First-principles data

We ran PBE on In2CTe (space group R3m, #160) (biaxially strained by +1% in the (0001) plane) and found that its lattice constant a is 4.053 Å, its lattice constant c is 22.00 Å, its density is 5.878 g/cm³, its mean distance to the nearest neighbour is 2.402 Å, its shortest distance from In to its first shell of neighbours is 2.201 Å and its longest distance from In to its first shell of neighbours is 2.365 Å.

When Cd5Zn5S2Te8 (space group Cm) (+2% biaxial strain in the (100) plane) is calculated with PBEsol, the lattice constant a is 35.11 Å, the lattice constant b is 4.427 Å, the lattice constant c is 7.677 Å, the density is 5.507 g/cm³, the mean distance to the nearest neighbour is 2.616 Å and the shortest distance from Cd to its first shell of neighbours is 2.514 Å.